HSE06 gives monoclinic Bi1 Sc4 Sn1 Te2 in P2/m, monoclinic an E_form of -1.06 eV atom⁻¹.
PBEsol gives orthorhombic Ge4 Li4 Y3 in Immm, orthorhombic an E_form of -0.70 eV atom⁻¹.
RPA@r²SCAN predicts that lithium niobate-type ZnGeO3 has an E_form of -1.77 eV atom⁻¹.
r2SCAN predicts that monoclinic Hf1 N4 V1 Zr2 in Cm, monoclinic has an E_form of -1.76 eV atom⁻¹.
r2SCAN gives Mo4Co2NiAg in Pmm2 an E_form of 0.31 eV atom⁻¹.
HSE06 predicts that cubic Ca8 Co1 in Fm-3m, cubic (remark: doubtful: it includes the strain energy of another functional's geometry) has an E_form of 0.15 eV atom⁻¹.
PBEsol gives tetragonal Ca2 Ga3 Mg1 Ni4 in P-4m2, tetragonal an E_form of -0.37 eV atom⁻¹.
PBEsol predicts that monoclinic Hg1 Ir1 O4 in P2/m, monoclinic has an E_form of -0.40 eV atom⁻¹.
r2SCAN predicts that monoclinic Cu2 Hf1 S1 Se2 in C2/m, monoclinic has an E_form of -0.93 eV atom⁻¹.
PBEsol predicts that monoclinic Cr1 Cu4 Se1 Te3 in Cm, monoclinic has an E_form of -0.04 eV atom⁻¹.
PBEsol predicts that tetragonal Al4 In1 Ru5 in P4/mmm, tetragonal has an E_form of -0.47 eV atom⁻¹.
PBEsol gives HfSnPt2S8 in C2/m an E_form of -0.67 eV atom⁻¹.